{"compound": "ordered Ba2Zn0.5Cd0.5", "space_group": "Cmmm, #65", "system": "-3% (001) biaxial strain", "method": "optB86b-vdW", "density of electronic states g(E) within roughly 0.2 eV on either side of the Fermi level [states/eV per atom]": 1.071}
{"compound": "BaIrCl6", "space_group": "R-3m, #166", "method": "v2-sregTM", "density of electronic states g(E) within roughly 0.2 eV on either side of the Fermi level [states/eV per atom]": 0.548, "spin polarization ratio near the Fermi energy [%]": -74.39, "largest atomic spin magnetic moment [μB]": 0.559}
{"compound": "CGe5Si2", "space_group": "Pmm2, #25", "method": "GFN1-xTB (tight binding)", "density of electronic states g(E) within roughly 0.2 eV on either side of the Fermi level [states/eV per atom]": 0.044}
{"compound": "ZnIn2", "space_group": "Cmmm, #65", "system": "at the lattice parameters of MgIn2", "method": "r2SCAN", "density of electronic states g(E) within roughly 0.2 eV on either side of the Fermi level [states/eV per atom]": 0.408, "direction-averaged ω_p [eV]": 9.904, "orientationally averaged ρλ figure of merit [10⁻¹⁶ Ω m²]": 7.479}
{"compound": "PtRh2", "space_group": "P-3m1, #164", "system": "at the lattice parameters of PtPd2", "method": "OFR2", "density of electronic states g(E) within roughly 0.2 eV on either side of the Fermi level [states/eV per atom]": 1.699, "mean carrier speed at the Fermi energy [10⁵ m/s]": 3.758}
{"compound": "TiP-type ZrAs", "space_group": "P63/mmc", "system": "at 5 GPa", "method": "optPBE-vdW", "density of electronic states g(E) within roughly 0.2 eV on either side of the Fermi level [states/eV per atom]": 0.321}
{"compound": "LiInCu4", "space_group": "F-43m", "method": "LAK", "density of electronic states g(E) within roughly 0.2 eV on either side of the Fermi level [states/eV per atom]": 0.420}
{"compound": "PdNiGe", "space_group": "P4/nmm, #129", "system": "ε_biax = +1.5% in the (110) plane, all other strains zero", "method": "r²SCAN+rVV10", "density of electronic states g(E) within roughly 0.2 eV on either side of the Fermi level [states/eV per atom]": 0.173}
{"compound": "MoIr3", "space_group": "P63/mmc", "method": "PBEsol", "remark": "doubtful", "density of electronic states g(E) within roughly 0.2 eV on either side of the Fermi level [states/eV per atom]": 0.669}
{"compound": "RuRh", "space_group": "I4_1/amd, #141", "method": "HSE06", "density of electronic states g(E) within roughly 0.2 eV on either side of the Fermi level [states/eV per atom]": 0.927, "mean carrier speed at the Fermi energy [10⁵ m/s]": 5.972}
{"compound": "ordered KGaS1.5Te0.5", "space_group": "P3m1, #156", "system": "1 GPa", "method": "optB88-vdW", "density of electronic states g(E) within roughly 0.2 eV on either side of the Fermi level [states/eV per atom]": 0.547}
{"compound": "LaAuGa3", "space_group": "I4mm", "system": "on the lattice of LaNiGa3", "method": "HSE06", "density of electronic states g(E) within roughly 0.2 eV on either side of the Fermi level [states/eV per atom]": 0.212}
{"compound": "Ni6GeSi2", "space_group": "P-6, #174", "system": "at the lattice parameters of Pd6GeSi2", "method": "AM05", "density of electronic states g(E) within roughly 0.2 eV on either side of the Fermi level [states/eV per atom]": 0.404}
{"compound": "AuInAg2", "space_group": "P4mm", "system": "on the lattice of AuInSn2", "method": "PBEsol", "density of electronic states g(E) within roughly 0.2 eV on either side of the Fermi level [states/eV per atom]": 0.361}
{"compound": "β-Fe2Ge", "method": "MS1", "density of electronic states g(E) within roughly 0.2 eV on either side of the Fermi level [states/eV per atom]": 0.739, "spin polarization ratio near the Fermi energy [%]": -47.27, "largest atomic spin magnetic moment [μB]": 2.401}
{"compound": "HfCoGe2Si2", "space_group": "R3m, #160", "method": "PBEsol", "density of electronic states g(E) within roughly 0.2 eV on either side of the Fermi level [states/eV per atom]": 0.270, "G_VRH [GPa]": 71.34, "E_VRH [GPa]": 182.7, "elastic tensor component C11 [GPa]": 202.0, "elastic tensor component C12 [GPa]": 107.6, "elastic tensor component C13 [GPa]": 85.45}
{"compound": "MgTiZr2C", "space_group": "P4/mmm", "system": "on the lattice of MgScZr2C", "method": "HSE06", "density of electronic states g(E) within roughly 0.2 eV on either side of the Fermi level [states/eV per atom]": 0.439}
{"compound": "IrCuMg4", "space_group": "P4/mmm, #123", "system": "at the lattice parameters of IrCuIn4", "method": "OFR2", "density of electronic states g(E) within roughly 0.2 eV on either side of the Fermi level [states/eV per atom]": 0.347}
{"compound": "WCu2Al", "space_group": "P4mm, #99", "method": "LDA (VWN)", "density of electronic states g(E) within roughly 0.2 eV on either side of the Fermi level [states/eV per atom]": 0.373, "mean carrier speed at the Fermi energy [10⁵ m/s]": 5.323}
{"compound": "Rh7Co", "space_group": "Fm-3m, #225", "method": "HISS", "remark": "not the ground state", "density of electronic states g(E) within roughly 0.2 eV on either side of the Fermi level [states/eV per atom]": 0.568, "spin polarization ratio near the Fermi energy [%]": 12.12, "largest atomic spin magnetic moment [μB]": 2.586}
{"compound": "NiAu3", "space_group": "P4/mmm, #123", "method": "LDA", "density of electronic states g(E) within roughly 0.2 eV on either side of the Fermi level [states/eV per atom]": 0.510, "mean carrier speed at the Fermi energy [10⁵ m/s]": 5.759}
{"compound": "HfSnS2Te2", "space_group": "P3m1, #156", "method": "LDA", "density of electronic states g(E) within roughly 0.2 eV on either side of the Fermi level [states/eV per atom]": 0.282}
{"compound": "TiSeTe", "space_group": "P6_3mc, #186", "method": "HSE06+D3(BJ)", "density of electronic states g(E) within roughly 0.2 eV on either side of the Fermi level [states/eV per atom]": 0.307}
{"compound": "BiTe", "space_group": "Fm-3m, #225", "method": "WC", "density of electronic states g(E) within roughly 0.2 eV on either side of the Fermi level [states/eV per atom]": 0.821, "mean carrier speed at the Fermi energy [10⁵ m/s]": 11.54}
{"compound": "TaNiCo4", "space_group": "F-43m, #216", "method": "r²SCAN+rVV10", "density of electronic states g(E) within roughly 0.2 eV on either side of the Fermi level [states/eV per atom]": 1.182, "spin polarization ratio near the Fermi energy [%]": -59.72, "largest atomic spin magnetic moment [μB]": 1.729}
{"compound": "Nb3Pd", "space_group": "P4/mmm", "method": "AM05", "remark": "doubtful", "density of electronic states g(E) within roughly 0.2 eV on either side of the Fermi level [states/eV per atom]": 1.050}
{"compound": "MgLaAgSi2", "space_group": "I-4m2", "method": "mBEEF", "density of electronic states g(E) within roughly 0.2 eV on either side of the Fermi level [states/eV per atom]": 0.392}
{"compound": "GaSe", "space_group": "Fm-3m, #225", "method": "OFR2", "density of electronic states g(E) within roughly 0.2 eV on either side of the Fermi level [states/eV per atom]": 0.410, "mean carrier speed at the Fermi energy [10⁵ m/s]": 9.781}
{"compound": "TiIrGe", "space_group": "P-6m2, #187", "system": "+1.5% uniaxial deformation along [0001], cell otherwise fixed", "method": "optB88-vdW", "density of electronic states g(E) within roughly 0.2 eV on either side of the Fermi level [states/eV per atom]": 0.744, "mean carrier speed at the Fermi energy [10⁵ m/s]": 3.791, "strain energy E_s [meV/atom]": 3.771, "uniaxial tensile stress (negative in compression) [GPa]": 4.459}
{"compound": "Ba2V2Se2OF2", "space_group": "I4/mmm, #139", "system": "uniaxial [100] strain of +1.5%", "method": "PBEsol", "remark": "not the ground state; doubtful: two programs disagree under PBEsol", "density of electronic states g(E) within roughly 0.2 eV on either side of the Fermi level [states/eV per atom]": 0.382, "largest atomic spin magnetic moment [μB]": 1.579, "strain energy E_s [meV/atom]": -27.05, "uniaxial tensile stress (negative in compression) [GPa]": 0.303}
{"compound": "AgPtPd2", "space_group": "P4/mmm", "method": "optB88-vdW", "remark": "doubtful", "density of electronic states g(E) within roughly 0.2 eV on either side of the Fermi level [states/eV per atom]": 1.064, "mean carrier speed at the Fermi energy [10⁵ m/s]": 3.169}
{"compound": "LuZr4", "space_group": "I4/m, #87", "method": "r2SCAN", "density of electronic states g(E) within roughly 0.2 eV on either side of the Fermi level [states/eV per atom]": 1.453, "direction-averaged ω_p [eV]": 4.486, "free-carrier plasma energy in the ab plane [eV]": 4.503, "free-carrier plasma energy in the c direction [eV]": 4.452, "orientationally averaged ρλ figure of merit [10⁻¹⁶ Ω m²]": 9.335, "(ρλ)_ab [10⁻¹⁶ Ω m²]": 9.424}